{"formula": "CdAlInS₂Te₂", "sg": "#5", "xc": "AM05", "electron effective mass m* [m_0]": 0.18}
{"formula": "NiAs-type MgTe", "sg": "P63/mmc", "case": "+4.5% biaxial strain in the (0001) plane, other dimensions held", "xc": "HSE06", "electron effective mass m* [m_0]": 0.27}
{"formula": "Ba₃ZnO₄", "sg": "#167", "xc": "HSE06", "electron effective mass m* [m_0]": 0.92}
{"formula": "indium niobate", "sg": "#13", "case": "-2% (001) biaxial strain", "xc": "PBEsol", "electron effective mass m* [m_0]": 1.19}
{"formula": "Ca₂AgBiSe₄", "sg": "#10", "xc": "AM05", "remark": "doubtful", "electron effective mass m* [m_0]": 0.21}
{"formula": "ordered Mg₀.₂Cd₀.₄Hg₀.₄S", "sg": "#160", "case": "at p = 2 GPa", "xc": "revTPSS", "electron effective mass m* [m_0]": 0.09}
{"formula": "PbTaNO₂", "sg": "#123", "case": "keeping the BaTaNO₂ lattice", "xc": "r2SCAN", "remark": "doubtful", "electron effective mass m* [m_0]": 0.51}
{"formula": "TiSiC₂", "sg": "#186", "case": "-1.5% [112̄0] uniaxial strain", "xc": "mBJ", "electron effective mass m* [m_0]": 0.82}
{"formula": "ordered Ta₀.₅Nb₀.₅I₃Br", "sg": "#5", "case": "[010] axis strained by +1.5%, remaining dimensions unchanged", "xc": "HSE06+D3", "electron effective mass m* [m_0]": 1.86}
{"formula": "ordered PbMgS₀.₅Se₁.₅", "sg": "#99", "case": "+3% (110) biaxial strain", "xc": "PBEsol", "electron effective mass m* [m_0]": 0.53}
{"formula": "AgGaSTe", "sg": "#46", "case": "at p = 4.5 GPa", "xc": "PBEsol", "remark": "doubtful: the gap is so narrow that the bands may be inverted", "electron effective mass m* [m_0]": 0.23}
{"formula": "Na2Ta2Se3S", "sg": "P3m1", "case": "+2% biaxial strain in the (0001) plane", "xc": "LDA", "electron effective mass m* [m_0]": 0.51}
{"formula": "NaNCO", "sg": "#160", "case": "+1.2% (0001) biaxial strain", "xc": "LDA", "electron effective mass m* [m_0]": 0.62}
{"formula": "PtN2", "sg": "Pa-3", "xc": "WC", "remark": "doubtful", "electron effective mass m* [m_0]": 0.72}
{"formula": "CuBSSe", "sg": "#9", "case": "at p = 16 GPa", "xc": "r2SCAN", "electron effective mass m* [m_0]": 0.41}
{"formula": "Ta2Se5", "sg": "Pmmn", "case": "-3% biaxial strain in the (001) plane, other dimensions held", "xc": "r2SCAN+D3(BJ)", "electron effective mass m* [m_0]": 0.29}
{"formula": "C₃H₉BrSn", "sg": "#11", "xc": "HLE17", "remark": "doubtful", "electron effective mass m* [m_0]": 0.90}
{"formula": "C₁₂H₁₂N₂Te₂", "sg": "#2", "case": "+1.2% [001] uniaxial strain", "xc": "rVV10", "electron effective mass m* [m_0]": 0.93}
{"formula": "mixed-valence perovskite CsAuBr₃", "case": "-1.6% (001) biaxial strain", "xc": "r2SCAN", "electron effective mass m* [m_0]": 0.15}
{"formula": "NaReO4", "sg": "I41/amd", "xc": "PBEsol", "electron effective mass m* [m_0]": 3.13}
{"formula": "La3CuHfS7", "sg": "P63", "xc": "PBEsol", "electron effective mass m* [m_0]": 1.15}
{"formula": "GaAl₂As₃", "sg": "#156", "case": "+3.6% (0001) biaxial strain", "xc": "MGGAC", "electron effective mass m* [m_0]": 0.20}
{"formula": "wurtzite-derived zinc silicon nitride", "xc": "mBJ", "electron effective mass m* [m_0]": 0.37}
{"formula": "AlSbSe", "sg": "#11", "xc": "MS2", "electron effective mass m* [m_0]": 0.60}